Relaxed structures from a DFT study of Nb at the Σ11 (113)[1-10] symmetric tilt grain boundary in fcc Cu

They can include metastable forms and reference structures, such as a clean host or a free molecule. Learned potentials proposed many of the starting structures, and made any amorphous part.

A slab (Cu175Nb), relaxed in r2SCAN with the first 24 atoms held:
176
Lattice="5.0567 -8.3857 0 5.0567 8.3857 0 0 0 35.59" pbc="T T F"
Cu 3.157 -3.975 16.061
Cu 5.686 -3.975 16.061
Cu 1.893 0.218 16.061
Cu 4.422 0.218 16.061
Cu 6.95 0.218 16.061
Cu 9.479 0.218 16.061
Cu 3.157 4.411 16.061
Cu 5.686 4.411 16.061
Cu 5.686 -6.247 17.254
Cu 1.893 -2.054 17.254
Cu 4.422 -2.054 17.254
Cu 6.95 -2.054 17.254
Cu 3.158 2.139 17.254
Cu 5.686 2.139 17.254
Cu 8.214 2.139 17.254
Cu 4.422 6.332 17.254
Cu 3.157 -3.977 18.452
Cu 5.686 -3.977 18.452
Cu 1.893 0.216 18.452
Cu 4.422 0.216 18.452
Cu 6.95 0.216 18.452
Cu 9.479 0.216 18.452
Cu 3.157 4.409 18.452
Cu 5.686 4.409 18.452
Cu 4.448 -4.371 6.505
Cu 6.976 -4.371 6.506
Cu 0.655 -0.178 6.506
Cu 3.184 -0.178 6.506
Cu 5.712 -0.178 6.506
Cu 8.241 -0.178 6.506
Cu 4.447 4.014 6.505
Cu 6.976 4.015 6.506
Cu 4.448 -6.658 7.431
Cu 3.184 -2.465 7.431
Cu 5.712 -2.465 7.43
Cu 8.24 -2.465 7.43
Cu 1.92 1.728 7.428
Cu 4.448 1.728 7.431
Cu 6.976 1.728 7.432
Cu 5.712 5.921 7.431
Cu 3.182 -4.777 8.559
Cu 5.71 -4.777 8.558
Cu 1.918 -0.584 8.559
Cu 4.446 -0.584 8.559
Cu 6.974 -0.584 8.558
Cu 9.502 -0.584 8.559
Cu 3.182 3.609 8.559
Cu 5.71 3.609 8.559
Cu 5.708 -7.045 9.623
Cu 1.915 -2.852 9.624
Cu 4.443 -2.852 9.623
Cu 6.971 -2.852 9.623
Cu 3.178 1.341 9.623
Cu 5.707 1.341 9.624
Cu 8.236 1.341 9.624
Cu 4.443 5.534 9.623
Cu 4.44 -5.135 10.709
Cu 6.968 -5.135 10.708
Cu 0.647 -0.942 10.709
Cu 3.175 -0.942 10.709
Cu 5.704 -0.942 10.708
Cu 8.231 -0.942 10.708
Cu 4.439 3.251 10.709
Cu 6.968 3.251 10.708
Cu 3.17 -3.225 11.781
Cu 5.699 -3.225 11.782
Cu 1.906 0.968 11.782
Cu 4.433 0.968 11.781
Cu 6.963 0.968 11.783
Cu 9.492 0.968 11.781
Cu 3.17 5.161 11.782
Cu 5.698 5.161 11.781
Cu 5.695 -5.515 12.87
Cu 1.902 -1.323 12.869
Cu 4.431 -1.322 12.87
Cu 6.959 -1.323 12.87
Cu 3.166 2.871 12.87
Cu 5.695 2.871 12.87
Cu 8.223 2.87 12.87
Cu 4.43 7.063 12.87
Cu 4.427 -3.604 13.928
Cu 6.955 -3.606 13.928
Cu 0.634 0.587 13.928
Cu 3.163 0.588 13.928
Cu 5.69 0.588 13.928
Cu 8.22 0.588 13.928
Cu 4.427 4.782 13.928
Cu 6.955 4.781 13.927
Cu 4.425 -5.892 15.045
Cu 3.161 -1.7 15.045
Cu 5.69 -1.7 15.046
Cu 8.217 -1.7 15.046
Cu 1.896 2.492 15.045
Cu 4.425 2.494 15.045
Cu 6.953 2.493 15.046
Cu 5.689 6.686 15.045
Cu 4.427 -5.893 19.461
Cu 3.159 -1.701 19.459
Cu 5.69 -1.703 19.464
Cu 8.217 -1.703 19.463
Cu 1.897 2.491 19.463
Cu 4.423 2.492 19.462
Cu 6.953 2.494 19.461
Cu 5.69 6.684 19.459
Cu 4.429 -3.602 20.589
Cu 6.957 -3.608 20.593
Cu 0.636 0.588 20.587
Cu 3.165 0.588 20.587
Cu 5.699 0.588 20.579
Cu 8.217 0.588 20.579
Cu 4.428 4.784 20.59
Cu 6.957 4.781 20.59
Cu 5.696 -5.513 21.641
Cu 1.904 -1.323 21.633
Cu 4.433 -1.324 21.636
Cu 6.962 -1.325 21.638
Cu 3.168 2.872 21.64
Cu 5.696 2.871 21.633
Cu 8.225 2.87 21.633
Cu 4.432 7.061 21.637
Cu 3.171 -3.223 22.737
Cu 5.703 -3.224 22.744
Cu 1.907 0.977 22.725
Cu 4.447 0.963 22.718
Cu 6.964 0.961 22.732
Cu 9.481 0.963 22.719
Cu 3.169 5.162 22.745
Cu 5.699 5.163 22.738
Cu 4.431 -5.129 23.794
Cu 6.967 -5.134 23.817
Cu 0.654 -0.937 23.794
Cu 3.169 -0.939 23.794
Cu 5.699 -0.938 23.809
Cu 8.235 -0.938 23.808
Cu 6.967 3.243 23.789
Cu 4.445 3.257 23.795
Cu 5.684 -7.048 24.865
Cu 1.913 -2.872 24.893
Cu 4.428 -2.827 24.893
Cu 6.97 -2.834 24.903
Cu 3.201 1.335 24.864
Cu 5.712 1.34 24.89
Cu 8.228 1.341 24.889
Cu 4.455 5.562 24.895
Cu 3.172 -4.771 25.966
Cu 5.681 -4.723 25.959
Cu 1.918 -0.613 25.967
Cu 4.434 -0.571 25.99
Cu 6.974 -0.571 25.974
Cu 9.513 -0.569 25.991
Cu 5.717 3.613 25.965
Cu 3.207 3.661 25.959
Cu 6.978 1.678 27.043
Cu 4.404 -6.708 27.073
Cu 3.19 -2.52 27.065
Cu 5.718 -2.494 27.07
Cu 8.234 -2.493 27.07
Cu 4.495 1.678 27.073
Cu 5.705 5.865 27.064
Nb 1.919 1.728 27.151
Cu 4.452 -4.426 28.166
Cu 0.638 -0.252 28.249
Cu 3.205 -0.252 28.247
Cu 5.716 -0.211 28.184
Cu 8.241 -0.21 28.186
Cu 4.447 3.958 28.163
Cu 6.979 3.974 28.17
Cu 6.978 -4.319 28.3
Cu 1.921 -2.16 29.127
Cu 4.474 -2.172 29.143
Cu 5.745 2.067 29.123
Cu 8.215 2.068 29.123
Cu 4.425 6.213 29.143
Cu 6.978 -2.036 29.165
Cu 5.69 -6.292 29.271
Cu 3.212 2.093 29.27

A slab (Cu175Nb), relaxed in r2SCAN with the first 24 atoms held:
176
Lattice="5.0567 -8.3857 0 5.0567 8.3857 0 0 0 35.59" pbc="T T F"
Cu 3.157 -3.975 16.061
Cu 5.686 -3.975 16.061
Cu 1.893 0.218 16.061
Cu 4.422 0.218 16.061
Cu 6.95 0.218 16.061
Cu 9.479 0.218 16.061
Cu 3.157 4.411 16.061
Cu 5.686 4.411 16.061
Cu 5.686 -6.247 17.254
Cu 1.893 -2.054 17.254
Cu 4.422 -2.054 17.254
Cu 6.95 -2.054 17.254
Cu 3.158 2.139 17.254
Cu 5.686 2.139 17.254
Cu 8.214 2.139 17.254
Cu 4.422 6.332 17.254
Cu 3.157 -3.977 18.452
Cu 5.686 -3.977 18.452
Cu 1.893 0.216 18.452
Cu 4.422 0.216 18.452
Cu 6.95 0.216 18.452
Cu 9.479 0.216 18.452
Cu 3.157 4.409 18.452
Cu 5.686 4.409 18.452
Cu 4.448 -4.371 6.507
Cu 6.976 -4.371 6.507
Cu 0.655 -0.178 6.507
Cu 3.184 -0.178 6.507
Cu 5.712 -0.178 6.507
Cu 8.24 -0.178 6.507
Cu 4.448 4.015 6.507
Cu 6.976 4.015 6.508
Cu 4.448 -6.658 7.431
Cu 3.184 -2.465 7.431
Cu 5.713 -2.465 7.432
Cu 8.24 -2.465 7.432
Cu 1.92 1.728 7.432
Cu 4.448 1.728 7.432
Cu 6.976 1.728 7.432
Cu 5.713 5.921 7.431
Cu 3.182 -4.777 8.56
Cu 5.71 -4.777 8.56
Cu 1.918 -0.584 8.56
Cu 4.446 -0.584 8.56
Cu 6.974 -0.584 8.56
Cu 9.503 -0.584 8.56
Cu 3.182 3.609 8.56
Cu 5.71 3.609 8.56
Cu 5.707 -7.045 9.624
Cu 1.915 -2.852 9.624
Cu 4.443 -2.852 9.624
Cu 6.971 -2.852 9.625
Cu 3.179 1.341 9.624
Cu 5.707 1.341 9.624
Cu 8.236 1.341 9.624
Cu 4.443 5.534 9.624
Cu 4.439 -5.135 10.71
Cu 6.968 -5.135 10.709
Cu 0.647 -0.942 10.709
Cu 3.175 -0.942 10.709
Cu 5.704 -0.942 10.71
Cu 8.232 -0.942 10.71
Cu 4.44 3.251 10.71
Cu 6.968 3.251 10.71
Cu 3.171 -3.225 11.782
Cu 5.698 -3.225 11.783
Cu 1.906 0.968 11.781
Cu 4.435 0.968 11.783
Cu 6.963 0.968 11.782
Cu 9.491 0.968 11.783
Cu 3.171 5.161 11.783
Cu 5.699 5.161 11.782
Cu 5.695 -5.515 12.87
Cu 1.902 -1.323 12.87
Cu 4.43 -1.323 12.871
Cu 6.959 -1.322 12.871
Cu 3.166 2.871 12.871
Cu 5.695 2.87 12.871
Cu 8.223 2.87 12.871
Cu 4.431 7.063 12.87
Cu 4.427 -3.605 13.929
Cu 6.955 -3.605 13.928
Cu 0.635 0.588 13.928
Cu 3.162 0.588 13.928
Cu 5.691 0.588 13.929
Cu 8.219 0.588 13.929
Cu 4.428 4.78 13.929
Cu 6.955 4.781 13.927
Cu 4.425 -5.893 15.045
Cu 3.16 -1.7 15.046
Cu 5.689 -1.7 15.046
Cu 8.218 -1.7 15.046
Cu 1.897 2.493 15.046
Cu 4.425 2.493 15.045
Cu 6.953 2.493 15.047
Cu 5.69 6.686 15.045
Cu 4.425 -5.894 19.464
Cu 3.16 -1.701 19.46
Cu 5.689 -1.701 19.46
Cu 8.218 -1.7 19.46
Cu 1.896 2.493 19.46
Cu 4.424 2.491 19.465
Cu 6.953 2.491 19.456
Cu 5.69 6.684 19.46
Cu 4.43 -3.604 20.586
Cu 6.957 -3.604 20.586
Cu 0.637 0.589 20.587
Cu 3.163 0.59 20.587
Cu 5.693 0.589 20.587
Cu 8.221 0.589 20.586
Cu 4.428 4.78 20.586
Cu 6.957 4.782 20.588
Cu 5.697 -5.515 21.638
Cu 1.903 -1.322 21.637
Cu 4.432 -1.32 21.63
Cu 6.96 -1.325 21.633
Cu 3.165 2.872 21.638
Cu 5.698 2.87 21.632
Cu 8.223 2.87 21.632
Cu 4.431 7.064 21.63
Cu 3.173 -3.227 22.731
Cu 5.699 -3.225 22.733
Cu 1.907 0.971 22.736
Cu 4.436 0.969 22.734
Cu 6.964 0.966 22.731
Cu 9.491 0.969 22.732
Cu 3.17 5.163 22.734
Cu 5.696 5.16 22.731
Cu 4.442 -5.133 23.799
Cu 6.967 -5.121 23.809
Cu 0.644 -0.939 23.793
Cu 3.175 -0.94 23.791
Cu 5.703 -0.943 23.798
Cu 8.231 -0.941 23.799
Cu 4.435 3.251 23.8
Cu 6.966 3.251 23.793
Cu 5.712 -7.03 24.885
Cu 1.913 -2.854 24.877
Cu 4.438 -2.852 24.884
Cu 6.97 -2.85 24.891
Cu 5.706 1.346 24.884
Cu 8.235 1.347 24.884
Cu 3.171 1.354 24.884
Cu 4.445 5.533 24.884
Cu 1.915 -0.577 25.948
Cu 4.429 -0.558 25.945
Cu 9.515 -0.556 25.945
Cu 3.178 -4.766 25.959
Cu 5.715 -4.754 26.01
Cu 6.972 -0.557 25.959
Cu 3.175 3.63 26.008
Cu 5.712 3.618 25.959
Cu 4.455 -6.693 27.036
Cu 3.176 -2.505 27.036
Cu 5.699 -2.455 27.019
Cu 8.245 -2.454 27.019
Cu 4.437 1.69 27.034
Cu 6.975 1.704 27.037
Cu 5.713 5.88 27.036
Cu 1.918 1.686 27.053
Cu 0.661 -0.238 28.146
Cu 3.173 -0.238 28.145
Cu 5.68 -0.162 28.139
Cu 8.27 -0.162 28.139
Cu 4.395 -4.421 28.179
Cu 4.502 3.965 28.179
Cu 6.977 3.994 28.164
Nb 6.977 -4.303 28.4
Cu 1.917 -2.124 29.104
Cu 4.495 -2.141 29.101
Cu 5.731 2.078 29.11
Cu 8.223 2.079 29.111
Cu 4.396 6.243 29.099
Cu 5.67 -6.391 29.16
Cu 6.974 -1.894 29.205
Cu 3.228 1.994 29.158

A slab (Cu175Nb, net moment 2 μB), relaxed in r2SCAN with the first 24 atoms held:
176
Lattice="5.0567 -8.3857 0 5.0567 8.3857 0 0 0 35.59" pbc="T T F"
Cu 3.157 -3.975 16.061
Cu 5.686 -3.975 16.061
Cu 1.893 0.218 16.061
Cu 4.422 0.218 16.061
Cu 6.95 0.218 16.061
Cu 9.479 0.218 16.061
Cu 3.157 4.411 16.061
Cu 5.686 4.411 16.061
Cu 5.686 -6.247 17.254
Cu 1.893 -2.054 17.254
Cu 4.422 -2.054 17.254
Cu 6.95 -2.054 17.254
Cu 3.158 2.139 17.254
Cu 5.686 2.139 17.254
Cu 8.214 2.139 17.254
Cu 4.422 6.332 17.254
Cu 3.157 -3.977 18.452
Cu 5.686 -3.977 18.452
Cu 1.893 0.216 18.452
Cu 4.422 0.216 18.452
Cu 6.95 0.216 18.452
Cu 9.479 0.216 18.452
Cu 3.157 4.409 18.452
Cu 5.686 4.409 18.452
Cu 4.448 -4.37 6.507
Cu 6.977 -4.37 6.508
Cu 0.655 -0.178 6.508
Cu 3.184 -0.177 6.507
Cu 5.712 -0.177 6.507
Cu 8.241 -0.177 6.507
Cu 4.448 4.015 6.507
Cu 6.977 4.015 6.507
Cu 4.448 -6.657 7.432
Cu 3.184 -2.464 7.432
Cu 5.712 -2.464 7.431
Cu 8.241 -2.464 7.432
Cu 1.92 1.728 7.432
Cu 4.448 1.728 7.432
Cu 6.976 1.728 7.431
Cu 5.712 5.921 7.431
Cu 3.182 -4.776 8.56
Cu 5.71 -4.776 8.56
Cu 1.918 -0.584 8.56
Cu 4.446 -0.584 8.56
Cu 6.974 -0.583 8.56
Cu 9.503 -0.584 8.56
Cu 3.182 3.609 8.56
Cu 5.71 3.61 8.559
Cu 5.707 -7.044 9.624
Cu 1.915 -2.851 9.624
Cu 4.443 -2.851 9.624
Cu 6.972 -2.851 9.624
Cu 3.179 1.341 9.625
Cu 5.707 1.342 9.624
Cu 8.235 1.342 9.625
Cu 4.443 5.534 9.624
Cu 4.439 -5.134 10.71
Cu 6.968 -5.135 10.71
Cu 0.647 -0.942 10.71
Cu 3.175 -0.942 10.71
Cu 5.704 -0.942 10.709
Cu 8.232 -0.941 10.709
Cu 4.439 3.251 10.709
Cu 6.968 3.251 10.709
Cu 3.17 -3.224 11.782
Cu 5.699 -3.225 11.782
Cu 1.906 0.968 11.782
Cu 4.434 0.968 11.783
Cu 6.963 0.968 11.783
Cu 9.491 0.968 11.782
Cu 3.17 5.161 11.782
Cu 5.699 5.161 11.783
Cu 5.695 -5.515 12.87
Cu 1.902 -1.322 12.871
Cu 4.431 -1.322 12.87
Cu 6.959 -1.322 12.87
Cu 3.167 2.871 12.87
Cu 5.695 2.871 12.87
Cu 8.223 2.871 12.87
Cu 4.43 7.063 12.871
Cu 4.427 -3.605 13.928
Cu 6.955 -3.605 13.928
Cu 0.634 0.588 13.929
Cu 3.162 0.588 13.928
Cu 5.691 0.589 13.929
Cu 8.219 0.588 13.928
Cu 4.426 4.781 13.928
Cu 6.955 4.781 13.928
Cu 4.425 -5.893 15.046
Cu 3.161 -1.7 15.046
Cu 5.689 -1.7 15.045
Cu 8.217 -1.7 15.046
Cu 1.897 2.493 15.046
Cu 4.425 2.493 15.046
Cu 6.953 2.493 15.045
Cu 5.689 6.685 15.046
Cu 4.424 -5.894 19.461
Cu 3.161 -1.701 19.46
Cu 5.69 -1.701 19.461
Cu 8.217 -1.702 19.46
Cu 1.897 2.491 19.461
Cu 4.425 2.491 19.462
Cu 6.954 2.491 19.462
Cu 5.689 6.684 19.461
Cu 4.43 -3.604 20.587
Cu 6.957 -3.604 20.588
Cu 0.637 0.589 20.588
Cu 3.164 0.588 20.587
Cu 5.693 0.586 20.581
Cu 8.223 0.587 20.588
Cu 4.428 4.78 20.587
Cu 6.959 4.781 20.586
Cu 5.696 -5.515 21.637
Cu 1.904 -1.324 21.633
Cu 4.433 -1.324 21.636
Cu 6.96 -1.324 21.635
Cu 3.164 2.871 21.638
Cu 5.696 2.87 21.633
Cu 8.228 2.87 21.638
Cu 4.432 7.062 21.633
Cu 3.173 -3.226 22.734
Cu 5.699 -3.227 22.737
Cu 1.907 0.967 22.736
Cu 4.438 0.968 22.725
Cu 6.96 0.968 22.724
Cu 9.491 0.967 22.735
Cu 3.168 5.161 22.734
Cu 5.699 5.16 22.73
Cu 4.44 -5.131 23.809
Cu 6.965 -5.13 23.809
Cu 0.646 -0.943 23.796
Cu 3.181 -0.941 23.797
Cu 5.703 -0.943 23.8
Cu 8.224 -0.94 23.797
Cu 4.439 3.253 23.797
Cu 6.966 3.252 23.796
Cu 5.707 -7.035 24.88
Cu 1.919 -2.852 24.881
Cu 4.446 -2.849 24.896
Cu 6.968 -2.848 24.896
Cu 3.186 1.344 24.879
Cu 5.706 1.334 24.876
Cu 8.227 1.346 24.879
Cu 4.437 5.535 24.882
Cu 1.925 -0.566 25.943
Cu 9.495 -0.565 25.944
Cu 3.18 -4.758 25.968
Cu 5.709 -4.758 25.993
Cu 4.446 -0.566 25.979
Cu 6.975 -0.565 25.979
Cu 3.181 3.625 25.968
Cu 5.709 3.614 25.954
Cu 4.443 -6.683 27.033
Cu 3.179 -2.475 27.032
Cu 5.711 -2.484 27.045
Cu 8.244 -2.475 27.033
Cu 1.919 1.703 27.033
Cu 4.453 1.702 27.025
Cu 6.967 1.702 27.026
Cu 5.712 5.872 27.005
Cu 0.656 -0.251 28.091
Cu 4.447 -4.372 28.197
Cu 6.974 -4.372 28.196
Cu 5.713 -0.173 28.173
Cu 3.168 -0.149 28.211
Cu 8.258 -0.149 28.211
Cu 4.454 4.031 28.153
Cu 6.967 4.031 28.153
Cu 1.917 -2.087 29.088
Cu 4.443 -2.078 29.09
Cu 6.983 -2.077 29.09
Cu 5.71 2.113 29.098
Cu 8.165 2.149 29.11
Cu 3.255 2.15 29.11
Cu 4.453 6.299 29.088
Nb 5.709 -6.419 29.301
